Simulation summary

harmonic transition-state theory on rev-vdW-DF2 run on the reaction N2H4* → NH2NH* + H* on Ru(0001) precovered with 5.9 C2H5 per nm², 1.02 nm² cell (remark: this method missed its lab check on clean surfaces' barriers; any barrier to entering the layer is left out) finished: log10 of the reaction probability per collision from the gas (300 °C, if the layer doesn't block it) = -3.7
harmonic transition-state theory on r2SCAN+rVV10//rev-vdW-DF2 run on SiH3N(CH3)2* → SiH2N(CH3)2* + H* on NbSi2(10-12), Si-terminated, 3.9 N(CH3)2 nm⁻² precoverage, cell cross-section 1.53 nm^2 (remark: the same calculation in rev-vdW-DF2 missed its lab check on clean surfaces' barriers; the layer rearranges into a higher form than its reference, and a lower one may exist; getting through the layer probably has a higher barrier; no saddle, as the path falls straight to the products; may be too fast, as any rise to the separated fragments isn't counted) finished: log10 of the reaction probability per collision from the gas (300 °C, if the layer doesn't block it) = -1.3
harmonic transition-state theory on rev-vdW-DF2 run on surface reaction Rh(CH2CHCH2)(CO)2(ads) → Rh(CO)2(ads) + CH2CHCH2(ads) on NH-covered Rh(111) (6.0 NH per nm²), cell cross-section 1.01 nm^2 (remark: this method missed its lab check on clean surfaces' barriers; the barrier may be too high, as the path starts above the reactants' lowest state; the layer rearranges into a higher form than its reference, and a lower one may exist; DFT didn't follow the whole path; may be too fast, as any rise to the separated fragments isn't counted) finished: log10 of the reaction probability per collision from the gas (300 °C, if the layer doesn't block it) = 0.0
harmonic transition-state theory on optB88-vdW//rev-vdW-DF2 run on the reaction SiCl4* → SiCl3* + Cl* on Si-terminated tetragonal MoSi2(112) precovered with 6.5 Br per nm², 1.24 nm² cell (remark: the same calculation in rev-vdW-DF2 missed its lab check on clean surfaces' barriers; the layer has a lower arrangement that the search missed; the surface itself rearranges; the layer rearranges into a higher form than its reference, and a lower one may exist; may be too fast, as any rise to the separated fragments isn't counted) finished: log10 of the reaction probability per collision from the gas (300 °C, if the layer doesn't block it) = -15.7
harmonic transition-state theory on rev-vdW-DF2 run on CH3CH(CH3)OH* dissociating to CH3C(CH3)OH* + H* on Ir(111) at 2.5 Me-amd/nm², 1.61 nm² cell, Me-amd: N,N'-dimethylacetamidinate (remark: this method missed its lab check on clean surfaces' barriers; any barrier to entering the layer is left out; may be too fast, as any rise to the separated fragments isn't counted) finished: log10 of the reaction probability per collision from the gas (300 °C, if the layer doesn't block it) = -5.6
harmonic transition-state theory on optB88-vdW//rev-vdW-DF2 run on cleavage reaction Si2H6(a) → 2 SiH3(a) on the N(CH3)2-covered Mo(321) facet (3.6 N(CH3)2 per square nanometre), cell cross-section 1.11 nm^2 (remark: the same calculation in rev-vdW-DF2 missed its lab check on clean surfaces' barriers; the layer rearranges into a higher form than its reference, and a lower one may exist; getting through the layer probably has a higher barrier; only an estimate, as no saddle converged) finished: log10 of the reaction probability per collision from the gas (300 °C, if the layer doesn't block it) = -3.8
harmonic transition-state theory on r2SCAN+rVV10//rev-vdW-DF2 run on Si3H8* → SiH3SiHSiH3* + H* on Ni-precovered, Si-terminated NiSi2(111) (15.6 Ni/nm²), cell cross-section 1.15 nm^2 (remark: the same calculation in rev-vdW-DF2 missed its lab check on clean surfaces' barriers; the barrier may be far too high, as the path may not begin at the reactant's lowest pose) finished: log10 of the reaction probability per collision from the gas (300 °C) = 0.0
harmonic transition-state theory on RPBE//rev-vdW-DF2 run on elementary step Ni(CH2CHCH2)2* → Ni(CH2CHCH2)* + CH2CHCH2* on NiSi(111) (Ni/Si termination) precovered with 2.6 N(CH3)2 per nm², cell cross-section 1.16 nm^2 (remark: the layer rearranges into a higher form than its reference, and a lower one may exist; any barrier to entering the layer is left out; no saddle was found on the path; may be too fast, as any rise to the separated fragments isn't counted) finished: log10 of the reaction probability per collision from the gas (300 °C, if the layer doesn't block it) = -16.5
harmonic transition-state theory on optB88-vdW//rev-vdW-DF2 run on Br–H bond cleavage in HBr* on Si-terminated tetragonal WSi2(112) precovered to 6.4 Br per nm², cell cross-section 1.24 nm^2 (remark: the same calculation in rev-vdW-DF2 missed its lab check on clean surfaces' barriers; the layer has a lower arrangement that the search missed; the surface itself rearranges) finished: log10 of the reaction probability per collision from the gas (300 °C, if the layer doesn't block it) = -3.3
harmonic transition-state theory on rev-vdW-DF2 run on the reaction Al(C2H5)3* → Al(C2H5)2* + C2H5* on Al-terminated Al3Ta(110) precovered with 17.9 Ta per nm², 1.4 nm² cell (remark: this method missed its lab check on clean surfaces' barriers; no saddle, as the path falls straight to the products; may be too fast, as any rise to the separated fragments isn't counted) finished: log10 of the reaction probability per collision from the gas (300 °C) = 0.0
harmonic transition-state theory on optB88-vdW//rev-vdW-DF2 run on the reaction Cu(P(CH3)3)(acac)* → Cu(acac)* + P(CH3)3* on Al-terminated θ-CuAl2(001) precovered with 15.9 Al per nm², 1.83 nm² cell, acac: acetylacetonate (remark: the same calculation in rev-vdW-DF2 missed its lab check on clean surfaces' barriers; may be too fast, as any rise to the separated fragments isn't counted) finished: log10 of the reaction probability per collision from the gas (300 °C) = 0.0
harmonic transition-state theory on rev-vdW-DF2 run on reaction CoCp2* → Co(Cp)* + (Cp)* on Co/Si-terminated CoSi(100) precovered with 6.4 Cl per nm², cell cross-section 1.56 nm^2 (remark: this method missed its lab check on clean surfaces' barriers; any barrier to entering the layer is left out; DFT didn't follow the whole path; may be too fast, as any rise to the separated fragments isn't counted) finished: log10 of the reaction probability per collision from the gas (300 °C, if the layer doesn't block it) = -7.6
harmonic transition-state theory on r2SCAN+rVV10//rev-vdW-DF2 run on the reaction RhCl(CO)2* → Rh(CO)2* + Cl* on Si-terminated MnP-type RhSi(011) (axes b < a < c) precovered with 7.6 CH3 per nm², 1.58 nm² cell (remark: the same calculation in rev-vdW-DF2 missed its lab check on clean surfaces' barriers; the barrier may be too high, as the path starts above the reactants' lowest state; the layer rearranges into a higher form than its reference, and a lower one may exist; the search may have missed a lower arrangement of the layer; may be too fast, as any rise to the separated fragments isn't counted) finished: log10 of the reaction probability per collision from the gas (300 °C, if the layer doesn't block it) = 0.0